alpha-quartz SiO₂ in P3₂21, P on the Si site adjacent to an O vacancy defect, μ_tot(q = +3) = 0 μB, μ_tot(q = +2) = 1 μB, q = +3 in a metastable atomic configuration by r²SCAN (remark: the pair isn't bound at some charges; an unsure charge correction; one charge would lose its carrier to a band; this method missed its lab check) → transition level above valence band (+3/+2) -0.55 eV, transition level below conduction band (+3/+2) 7.16 eV
bare non-crystalline InGaZnO₄, Ru atom (bonded to 10 C, and to Zn of the surface) of intact adsorbed Ru(EtCp)2, θ = 0.86 nm⁻² by PBEsol ΔSCF on r2SCAN+rVV10 geometries (remark: its lab check passed, but had no case like this; one small patch, and a learned potential made the glass; its calibration, in a metal, may not carry over; a bond of the surface opens; less sure for a transition metal in a compound) → core-level Ru 3d5/2 binding energy (from the vacuum level of the adsorbate-free surface, calibrated to one measured line) 287.01 eV
gaseous Ni(OMe)⁻, triplet, anion of: methoxonickel by ωB97X-D3(BJ) (remark: a ground state's spin is unsure) → Ni-O distance 1.866 Å
wurtzite-structure Al₀.₇₅Sc₀.₂₅N with 8.33% of its cation sites occupied by Ga, (0001)-oriented film at -1% biaxial strain, single Al₃₂Sc₁₂Ga₄N₄₈ special quasirandom structure, monodomain by r2SCAN+rVV10 (remark: not checked against measurements) → elastic constant C11 340 GPa, elastic constant C12 157 GPa, elastic constant C13 131 GPa, elastic constant C33 281 GPa, elastic constant C44 96 GPa
clean (110) surface of tungsten, reaction Hf(OiPr)4 → C12H27HfO4* + H* (by C-H scission; Hf(OiPr)4 = tetraisopropoxohafnium) at a full inhibitor layer of butanethiol (bound by BuSH → C4H9* + S* + ½ H2; 2.7 per nm²), 1.48 nm² of surface per supercell by r2SCAN+rVV10 (remark: an unconfirmed saddle) → Bader charge of the reacting W atom at the transition state 0.39 e, Bader charge of the reacting C atom at the transition state -0.28 e, Bader charge of the reacting H atom at the transition state -0.10 e
O₂ adsorbate on a distorted, bare cubic TaN(100) slab, 0.65 intact molecules per nm² by RPBE (remark: the same calculation in r2SCAN+rVV10 missed its lab check; the thin slab distorts; the surface is metastable, as it has a lower form; at best metastable, as a reacted form is lower in r2SCAN+rVV10) → adsorption energy (negative if bound) -3.27 eV
SiC in P63mc, C vacancy at the Si core of the basal 30° Shockley partial, 4H polytype, Burgers vector 1/3⟨1-100⟩, line along ⟨11-20⟩, glide plane (0001), core structure: glide set, with its core atoms paired along the line, one defect per 12.3 Å of line by HSE06 on r2SCAN geometries (remark: the same calculation in r2SCAN missed its lab check in Si) → binding energy to the dislocation (positive if they attract, Fermi level 0.72 eV above the valence band) 1.08 eV, binding energy to the dislocation (positive if they attract, Fermi level 2.96 eV above the valence band) 2.08 eV
near-interfacial V_O in an amorphous HfO₂/InGa₃Zn₂O₈ bilayer, both layers amorphous, 0.7 Å deep in a-InGa₃Zn₂O₈, measured from interface 2 by HSE (remark: one site in one model; one charge is only metastable; a lower structure may be missing; this method missed its lab check) → transition level above valence band of amorphous InGa3Zn2O8 (+2/+1) 3.91 eV
gaseous Et2S2, name: diethyl disulfide by ωB97X-D3(BJ) → Hirshfeld charge on each CH3 group 0.01 e, Hirshfeld charge on each CH2 group 0.02 e, Hirshfeld charge on each S atom -0.03 e
F overlayer of adatoms on Si-terminated CoSi₂(111), slab area 1.12 × 10⁻¹⁴ cm² per cell by r2SCAN+rVV10//rev-vdW-DF2 (remark: not checked against measurements; the surface itself rearranges; lies above a mixture of thinner and denser layers in rev-vdW-DF2; the thin slab's top layer has slid) → mean formation energy per adsorbate (9.0 per nm², against F2(g)) -4.20 eV, mean formation energy per adsorbate (9.9 per nm², against F2(g)) -4.13 eV, mean formation energy per adsorbate (11.7 per nm², against F2(g)) -4.04 eV
hexagonal WC in P6̄m2, solute Li atoms, chemical potentials bounded by the elemental phases or spontaneous vacancy formation, competing compounds not considered by r²SCAN (remark: not checked against measurements) → equilibrium activation energy of diffusion as an interstitial, from its most stable site (W-rich) 5.45 eV, equilibrium activation energy of diffusion as an interstitial, from its most stable site (C-rich) 5.45 eV
HfF₄ on H-terminated Si₀.₅Ge₀.₅(100)-(2×1), with one H per dimer atom, 0.82 intact molecules per nm² by r2SCAN+rVV10 (remark: one random arrangement of the alloy) → deformation energy of the surface 0.02 eV, deformation energy of the adsorbate 0.08 eV, interaction energy of the deformed adsorbate and surface -0.72 eV, nonlocal dispersion term of the adsorption energy -0.26 eV, zero-point energy change on adsorption 0.01 eV, highest harmonic wavenumber of the adsorbate 663 cm-1